Calculated properties

Q: What does r²SCAN give for an O atom (bonded to 1 Ga and 3 Zn; 3.05 Å from the defect) at an O vacancy holding one H (charge +1; as H on metal; the missing O was bonded to 2 In and 1 Zn; nearest metals Zn at 1.8 Å, In at 2.1 Å, In at 2.1 Å, Ga at 3.3 Å and Zn at 3.5 Å) in amorphous InGaZnO4 (cooled at 3 K/ps) (remark: not checked against measurements; a learned potential made the glass; without the cell's charged background, about 0.2 eV higher per unit of positive charge; with the core hole its sign may differ)?
A: The initial-state O 1s core-level binding energy shift relative to the O average in the defect-free film is 0.45 eV and the initial-state O 1s core-level shift (CLS) from the same atom's binding energy in the pristine structure is 0.25 eV.